Computed values

Task: estimate the r2SCAN+rVV10 result for aniline adsorbed on W(110), with half a layer of O in threefold hollows (2×1) (intact molecule, surface coverage 0.88 nm^-2) (remark: not checked against measurements).
Answer: adsorption energy E_ads (negative = exothermic) -1.35 eV

Task: estimate the r2SCAN+rVV10 result for a surface O atom (bonded to 2 Al, and to Zr of the adsorbate; accepting an H bond from O; level with the adsorbate-free surface's top heavy atom) beside the adsorbed product of the step O-H* + ZrCl4 → O-ZrCl3* + HCl on hydroxylated α-Al2O3(0001), with 15.3 bridging OH per nm² (coverage 0.73 per nm²) (remark: the product may have lower forms).
Answer: min. O-Al bond distance 1.84 Å, longest O–Al bond 1.96 Å, substrate–adsorbate bond distance d(O–Zr) 1.98 Å and H···A contact length of the accepted hydrogen bond (D = O) 2.24 Å

Q: What does r²SCAN give for O atom occupying an interstitial site at the asymmetric Σ23 (5 -14 3)/(-5 -13 6) interface between bcc Mo grains misoriented by 40.5° (position 63 in the MLIP stability order of 86 sites (most stable = 1), coverage of 0.66 solute atoms per nm²) (remark: it moved off that site as it relaxed)?
A: The minimum O-Mo distance is 1.96 Å, the Bader-analysis charge state of the oxygen solute (negative = electrons gained) is -1.21 e and the O solute Voronoi volume is 12.2 Å³.

Task: estimate the ωB97X-D3(BJ) result for gaseous SbCl2(NHMe) (name: dichloro(methylamido)antimony).
Answer: shortest center-to-ligand Sb-Cl distance 2.331 Å, center-to-ligand d_max(Sb–Cl) 2.351 Å, Sb–N interatomic distance 1.978 Å, angle between two Sb–Cl bonds 95 degrees, smallest Cl–Sb–N bond angle 95 degrees and ∠(Cl–Sb–N)_max 99 degrees

Task: estimate the DD-PBE0 result for a single F-for-O substitution in an amorphous InGaZnO₄ model obtained by cooling at 3 K ps⁻¹ (O site coordinated by one Ga (1.88 Å), two Zn (2.02, 2.10 Å) and one In (2.29 Å) in the pristine host) (remark: a learned potential made the glass; not checked against measurements; one site in one model; the ion has left its site, so it's more like an interstitial near a neutral vacancy).
Answer: (−/+) thermodynamic transition level below the conduction band edge -0.36 eV

Q: What does transition-state theory on ωB97M-V//r2SCAN+rVV10 give for the reaction O-H* + Mo(cht)(CO)3 → O-Mo(CO)3(cht·H)* (Mo(cht)(CO)3 = tricarbonyl(cycloheptatriene)molybdenum) at a full inhibitor layer of (dimethylamino)trimethylsilane (bound by SiMe3(NMe2) + H* → SiC3H9* + C2H7N; 2.8 per nm²), less one molecule per cell, on a-SiO₂ (4.1 OH/nm²) (cell footprint 1.45 nm², gas pressure set to 10 Pa) (remark: not checked against measurements; from a constrained structure, not a true saddle; one patch of a glass that a learned potential made; the product can fall back, so it assumes a further step that takes 1 s; the slab has a lower form; with estimated vibrations)?
A: The base-10 logarithm of the per-site net rate in s⁻¹ at 150 °C, assuming no competing reactions is -10.1, the base-10 logarithm of the per-site net rate in s⁻¹ at 250 °C, assuming no competing reactions is -10.8 and the base-10 logarithm of the per-site net rate in s⁻¹ at 350 °C, assuming no competing reactions is -11.3.

Q: What does r2SCAN+rVV10 give for the reaction MoO2Br2 → MoO2Br* + Br* on amorphous MoO₃ with 4.1 OH/nm² (model of the native oxide on Mo) (surface cell area 1.46 nm²) (remark: this method missed its lab check on barriers; from a constrained structure, not a true saddle; one patch of a glass that a learned potential made)?
A: The Ea from the adsorbed state is 0.53 eV and the transition-state energy relative to the separated reactants is -0.44 eV.

Task: estimate the DFT-LDA result for wurtzite AlN with In on 33.3% of the cation sites ((0001) film at +2% biaxial strain, one quasi-random Al32In16N48 cell) (remark: the same calculation in r2SCAN+rVV10 missed its lab check).
Answer: ε∞ (E ⊥ c) 5.44 and ε∞,∥ 5.64